First-principles data

Crystal & Space group & System & Method & Result \\
\hline
AgZnInSe$_{3}$ & Cm & - & a photovoltaic cell's simulation (drift-diffusion, with HSE06's gap and AMSET on r2SCAN's bands) & solar cell efficiency 8.8 %; J–V curve fill factor under solar irradiation 63 %; I$_{sc}$ per watt of incident sunlight 425 mA/W; open-circuit voltage (V$_{OC}$) in sunlight 0.33 V \\
ScSbS$_{3}$ & Pnma & compare: mixture & BEEF-vdW against the same mixture relaxed again & BEEF-vdW energy relative to the mixture of competing phases -4 meV atom⁻¹ \\
stannic selenide & Pa$\bar{3}$ & - & r2SCAN+rVV10 & net magnetic moment μ 0.00 μB/atom \\
Hf$_{6}$CrMn$_{3}$Ga$_{2}$N$_{2}$ & Imma & - & r2SCAN & bulk elastic modulus 143 GPa \\
Sc$_{3}$Ir$_{3}$SiP$_{2}$ & P$\bar{6}$2m & - & revTPSS & density 9.86 g cm⁻³; DOS at E$_{F}$ 0.39 per eV per atom \\
LiTi(CN$_{2}$)$_{2}$ & Pbcn & - & r2SCAN & largest site-resolved magnetic moment 0.67 Bohr magnetons; saturation magnetisation μ_0M_s 0.14 T; absolute value of the spin polarization at E$_{F}$ 100 %; energy change from FM to the most stable non-FM ordering 12 meV per magnetic atom \\
Si$_{3}$O$_{4}$N$_{2}$H$_{2}$ & I$\bar{4}$2m & - & r2SCAN+rVV10 & bulk elastic modulus 26 GPa \\
GaB & P$\bar{1}$ & - & r2SCAN & heat of formation 0.12 eV per atom \\
BaZn$_{2}$MoN$_{4}$ & P3$_{1}$21 & - & r2SCAN & V/N 14.3 Å³/atom \\
Fe$_{2}$Pd$_{3}$CuAl$_{6}$ & P$\bar{3}$m1 & - & r2SCAN & largest site-resolved magnetic moment 1.93 Bohr magnetons; energy change from FM to the most stable non-FM ordering -38 meV per magnetic atom \\
BaZnGe & P6$_{3}$/mmc & (10$\bar{1}$2)-oriented surface & r2SCAN & electron work function 2.99 eV \\
Y$_{3}$AcAu$_{4}$Sn$_{4}$ & P$\bar{4}$3m & - & r2SCAN & modulus of elasticity in shear 36 GPa; Young's modulus E 95 GPa \\
CaSn(CO3)2 & P21 & - & r2SCAN & heat of formation -1.88 eV per atom \\
C$_{4}$N$_{5}$S$_{3}$ & P$\bar{1}$ & - & r2SCAN+rVV10 & density 2.19 g cm⁻³; decomposition energy ΔE$_{d}$ (compound minus competing phases) 356 meV atom⁻¹; cohesive energy of the solid 4.99 eV per atom \\
GaSiBO$_{5}$ & P2$_{1}$/c & - & r2SCAN+rVV10 & heat of formation -2.58 eV per atom \\
MnRh$_{2}$O$_{5}$H & P$\bar{6}$m2 & - & r2SCAN+rVV10, by a search for non-collinear orders & total magnetic moment allowing for noncollinear order 0.00 μB per formula unit \\